| formula | symmetry | functional | remark | result | expt. |
|---|---|---|---|---|---|
| Ag(111)/ZrO2(110) (polar orthorhombic hafnia type) | - | r²SCAN+rVV10 | this method failed a lab check: a work of adhesion's change between two substrates | work of separation 0.980 J m-2; adhesion energy Wad (capped at twice the metal's surface energy) 0.978 J m-2; Young–Dupré contact angle 102 deg | Ag on ZrO2: work of adhesion = 0.43 J/m² (liquid metal) |
| 2D heterostructure Mo0.25W0.75Te2/PtSeTe | - | HSE06 with r²SCAN's spin-orbit shift | - | theoretical Eg(PtSeTe) 1.13 eV; theoretical Eg(Mo0.25W0.75Te2) 1.22 eV | - |
| Pm-3m FeCo(110) on Pnma Sb2Se3(100) | - | r²SCAN+rVV10 with HSE06 band edges | this method failed a lab check: a barrier's change between two metals on one substrate | ΦBn 0.605 eV; ΦBp 0.736 eV | - |
| Pd(111) on KCl(001) (rock salt structure) | - | r²SCAN+rVV10 | this method failed a lab check: a work of adhesion's change between two substrates | work of separation 0.550 J m-2; adhesion energy Wad (capped at twice the metal's surface energy) 0.551 J m-2; Young–Dupré contact angle 135 deg | - |
| ZrSe2(0001) (P-3m1)/CuGaS2(101) (I-42d) stack | - | r²SCAN+rVV10 | - | work of separation 0.276 J m-2; closest atomic contact across the interface 2.45 Å; interface dipole potential step ΔV 0.162 eV | - |
| Im-3 IrAs3(100) on F-43m InP(100), fit 2 | - | r²SCAN+rVV10 with HSE06 band edges | - | valence band offset (IrAs3 relative to InP) 1.47 eV; conduction band offset (IrAs3 relative to InP) 0.820 eV | - |
| Sn(100) (I41/amd)/ThIr5(11-21) (P6/mmm) stack | - | r²SCAN+rVV10 | - | work of separation 3.07 J m-2; closest atomic contact across the interface 2.58 Å; work function difference (Sn minus ThIr5) -0.439 eV | - |
| film of V5Si3(100) (I4/mcm) on SrCaGe(100) (Pnma) | - | r²SCAN+rVV10 with HSE06 band edges | this method failed a lab check: a barrier's change between two metals on one substrate | ΦBn 0.232 eV; ΦBp 0.624 eV | - |
| R-3c Ni3C(01-12) on Pm-3m HfRu(110) | - | r²SCAN+rVV10 | - | work of separation 4.43 J m-2; closest atomic contact across the interface 2.33 Å; work function difference (Ni3C minus HfRu) 0.157 eV | - |
| F-43m YNiSb(100) on P42/mnm FeF2(001) | - | r²SCAN+rVV10 with HSE06 band edges | - | valence band offset (YNiSb relative to FeF2) 1.75 eV; conduction band offset (YNiSb relative to FeF2) -1.56 eV | - |
| R-3m KDyS2(0001) on F-43m GaAs(111)A, fit 3 | - | r²SCAN+rVV10 with HSE06 band edges | 4f levels left out | valence band offset (KDyS2 relative to GaAs) 0.595 eV; conduction band offset (KDyS2 relative to GaAs) 2.45 eV | - |
| V6Ga2H | I4/mmm | r2SCAN | - | volume per atom 12.2 Å3/atom | - |
| CuTe(001) (Pmmn)/CsCuO(110) (Cmcm) stack | - | r²SCAN+rVV10 | - | closest atomic contact across the interface 3.69 Å; interface dipole potential step ΔV 2.97 eV | - |
| Ba2PbO4(110) (I4/mmm)/CaPdF6(01-12) (R-3) interface | - | r²SCAN+rVV10 with HSE06 band edges | - | valence band offset (Ba2PbO4 relative to CaPdF6) 3.06 eV; conduction band offset (Ba2PbO4 relative to CaPdF6) 1.04 eV | - |
| β-In0.25Ga1.75O3/β-Al0.25In0.25Ga1.5O3 on β-Ga2O3(001) | - | a dielectric-dependent hybrid+SOC | this method failed a lab check: barrier for holes | valence band offset (β-In0.25Ga1.75O3 relative to β-Al0.25In0.25Ga1.5O3) 0.0101 eV | - |
| Fm-3m TiN(100) on Fdd2 TiP2S6(110) | - | r²SCAN+rVV10 with HSE06 band edges | this method failed a lab check: a barrier's change between two metals on one substrate | ΦBn 0.353 eV; ΦBp 1.97 eV | - |
| GeSb2Te4(0001) (R-3m)/ZnS(110) (F-43m) stack | - | r²SCAN+rVV10 | - | work of separation 0.271 J m-2; closest atomic contact across the interface 3.24 Å; interface dipole potential step ΔV -0.389 eV | - |
| film of Rh(111) (Fm-3m) on TiS3(001) (P21/m) | - | r²SCAN+rVV10 with HSE06 band edges | this method failed a lab check: a barrier's change between two metals on one substrate | ΦBn 0.259 eV; ΦBp 0.827 eV | - |
| NbFeSb(100) (F-43m)/Rh2S3(100) (Pbcn) interface | - | r²SCAN+rVV10 with HSE06 band edges | - | valence band offset (NbFeSb relative to Rh2S3) -0.176 eV; conduction band offset (NbFeSb relative to Rh2S3) -0.0651 eV | - |
| Ba2ZnAs2(010) (Ibam)/MgWO4(010) (P2/c) interface | - | r²SCAN+rVV10 with HSE06 band edges | - | valence band offset (Ba2ZnAs2 relative to MgWO4) 4.19 eV; conduction band offset (Ba2ZnAs2 relative to MgWO4) 0.498 eV | - |
| F-43m BeTe(110) on I-42d AgGaSe2(101) | - | r²SCAN+rVV10 with HSE06 band edges | - | valence band offset (BeTe relative to AgGaSe2) 0.205 eV; conduction band offset (BeTe relative to AgGaSe2) 1.20 eV | - |
| Cmcm YGe(111) on I4/mmm Ca4As2O(001) | - | r²SCAN+rVV10 | - | closest atomic contact across the interface 2.80 Å; interface dipole potential step ΔV 1.16 eV | - |
| R-3m Sr3P2O8(01-12) on Ia-3 Lu2O3(110) | - | r²SCAN+rVV10 | - | work of separation 1.61 J m-2; closest atomic contact across the interface 2.12 Å; interface dipole potential step ΔV -0.140 eV | - |
| film of Ta(100) (Im-3m) on SiO2(01-11) (P3221) | - | r²SCAN+rVV10 with HSE06 band edges | this method failed a lab check: a barrier's change between two metals on one substrate | ΦBn 2.57 eV; ΦBp 5.29 eV | - |